DFT results

Q: What does PBEsol give for CaCN2 [R-3m, rhombohedral] ((0001) plane strained biaxially by -1%)?
A: The low-frequency dielectric constant is 8.0.

Task: estimate the AM05 result for ordered W0.5Mo0.5 [R3, rhombohedral] ((10-10) plane strained biaxially by -3.6%).
Answer: calculated bandgap energy 0.00 eV

Q: What does PET-OMat-S (machine-learned potential) give for TiTaAl6 [C2/m, monoclinic] ((001) plane strained biaxially by +2%)?
A: The cell volume per atom is 16.3 Å³ per atom.

Task: estimate the CHGNet 0.3.0 (machine-learned potential) result for CsScMo2O8 [P-3m1, trigonal] (uniaxially strained by +1% along [1-100]).
Answer: cell volume per atom 21.3 Å³ per atom

Q: What does WC give for a two-dimensional structure of GeS?
A: The average electron effective mass is 0.31 m₀.

Q: What does PBE give for NiCr2Sn2 [Pnma, orthorhombic]?
A: The maximum site-projected spin moment is 2.840 μB.

Task: estimate the GFN1-xTB (tight binding) result for W3MoSe7Te [Cm, monoclinic] (+2.25% shear, axes [001] and [010]).
Answer: calculated min. direct gap 1.331 eV

Task: estimate the PBE result for LiNiO6Br [P312, trigonal] (remark: doubtful).
Answer: average ε_∞ 7.158